DFT results

InZr2SiN5 [P2/c] by r2SCAN -> magnetic moment per atom 0.00 μB/atom
V3In [Cmcm] by r2SCAN -> magnetic moment per atom 0.00 μB/atom
AgAuCF6 [P21] by r2SCAN+rVV10 -> magnetic moment per atom 0.01 μB/atom
PdBe [P213] by r2SCAN -> magnetic moment per atom 0.00 μB/atom
Co2Hf2NbN5 [P21/m] by r2SCAN -> magnetic moment per atom 0.00 μB/atom
Co2Rh4Be3Al2 [I4mm] by r2SCAN -> magnetic moment per atom 0.00 μB/atom
BO [Pnnm] by r2SCAN+rVV10 -> magnetic moment per atom 0.00 μB/atom
ZnSn2Sb2 [R-3m] by r2SCAN+rVV10 -> magnetic moment per atom 0.00 μB/atom
RbLiFe2O4 [Pna21] by r2SCAN+U -> magnetic moment per atom 0.00 μB/atom
Mo2Sb3P2 [C2/m] by r2SCAN+rVV10 -> magnetic moment per atom 0.00 μB/atom
Co7Ni [Fm-3m] by r2SCAN -> magnetic moment per atom 1.72 μB/atom
Na3AlAs2 [Ibam] by SCAN -> magnetic moment per atom 0.00 μB/atom